Simulation summary

Within revTPSS, LaPd2Rh2Hg (Imm2) is found to have a volume of 18 Å³ per atom.
Within LDA+SOC, neutral v<sub>W</sub> in WTa<sub>2</sub>ZrC<sub>4</sub> (I-4m2) (cell size N<sub>atoms</sub> = 32) is found to have a density of states within about 0.4 eV of the Fermi level of 0.316 states/eV per atom.
Neutral v<sub>K</sub> in RuK<sub>2</sub>O<sub>2</sub>F<sub>4</sub> (C2/m) (cell size N<sub>atoms</sub> = 36) was studied in GGA-PBEsol, where its net spin moment of the cell equals 1 μB and its largest spin moment on one atom equals 0.153 μB.
Cd2ZnSe2Te (Cm) was studied in mBEEF, where its calculated band gap equals 0.5 eV.
Within EV93, a (110) slab of ordered PbSe<sub>0.5</sub>Te<sub>0.5</sub> (P2/m) (3.8 Å thin film) is found to have an ionization potential of 3.8 eV.
A (100) slab of Sn<sub>4</sub>CoFe (I422) (6.3 Å thin film) was studied in HSE, where its calculated band gap equals 0.0 eV.
Within HISS, a (010) slab of strontium tellurate (P2/c) (6.0 Å thin film) is found to have a calculated smallest direct gap of 4.860 eV.
Neutral v<sub>Ni</sub> (site 3 of 3) in Ni<sub>7</sub>Mo (P-6m2) (cell size N<sub>atoms</sub> = 24) was studied in r²SCAN, where its density of states within about 0.4 eV of the Fermi level equals 1.388 states/eV per atom.
A (10-10) slab of Cu<sub>2</sub>AgSrSb<sub>2</sub> (P-3m1) (3.8 Å thin film) was studied in r2SCAN+SOC (remark: doubtful: it includes the strain energy of another functional's geometry), where its surface energy equals 0.8 J/m².
Within optPBE-vdW, Sc<sub>In</sub> in InTi<sub>2</sub>N MAX phase (sublattice concentration 1/8) is found to have a density of states within about 0.4 eV of the Fermi level of 0.605 states/eV per atom.
Within optPBE-vdW, neutral v<sub>S</sub> in Cu<sub>3</sub>BaS<sub>3</sub> (R-3) (cell size N<sub>atoms</sub> = 28) is found to have a density of states within about 0.4 eV of the Fermi level of 0.465 states/eV per atom.
A (001) slab of Mo<sub>8</sub>NbTa<sub>2</sub> (C2/m) (13.7 Å thin film) was studied in r²SCAN, where its mean distance to the nearest neighbour equals 2.669 Å, its distance between the film's outermost nuclei equals 12.73 Å and its shortest distance between two atoms equals 2.489 Å.